Computed values

At the r2SCAN meta-GGA level, Zr5ZnPb3 (P6_3/mcm) shows a bulk modulus of 108 GPa. At the r2SCAN+rVV10 level, ordered Sb2Se2.625S0.375 (P-1) shows a bulk modulus of 26 GPa. At the r2SCAN, harmonic level, Sc2Pt6B (R-3m) shows a lowest optical phonon at Γ (negative if imaginary) by r2SCAN of 68 cm⁻¹, a highest phonon at Γ without the LO shift by r2SCAN of 645 cm⁻¹, a lowest phonon among the waves that double the cell (negative if imaginary) by r2SCAN of 25 cm⁻¹, a most imaginary phonon (negative, or 0 if there is none) by r2SCAN of 0 cm⁻¹, a top of the phonon spectrum by r2SCAN of 667 cm⁻¹ and a mean phonon frequency by r2SCAN of 175 cm⁻¹. At the r2SCAN meta-GGA level, CoGa4Al (112) (I4/mcm) (without spin polarization) shows a surface energy of 1.08 J/m². At the r2SCAN meta-GGA level, TaTc (111) (Pm-3m) shows a surface energy of 3.57 J/m². At the r2SCAN meta-GGA level, Ni2RhP (112) (Cmcm) (without spin polarization) shows a surface energy of 1.77 J/m². According to the RPA on formation and cohesion (on r2SCAN's orbitals), Pd7Zn (Fm-3m) has a cohesive energy by the RPA of 3.50 eV per atom and a formation energy by the RPA of -0.231 eV per atom. At the r2SCAN meta-GGA level, Ag3(SeO4)F (P-43m) shows a shear modulus of 5 GPa and a Young's modulus of 16 GPa. According to r2SCAN meta-GGA, SrMg2Ga2N4 (Cm) has a formation energy of -0.83 eV per atom. At the r2SCAN meta-GGA level, AgGaTeSe (011) (I2_12_12_1) shows a surface energy of 0.29 J/m². At the r2SCAN+U level, ScVO3 (Ibca) (remark: the magnetic order is undecided) shows a largest atomic moment of 1.56 μB, a magnetisation of 0.42 T and a lead of parallel spins over the best other order of 0.0 meV per magnetic atom. According to r2SCAN meta-GGA, HfNi5 (F-43m) (remark: the crystal is unstable) has an energy given off on taking up solid S of 1.76 eV per S atom.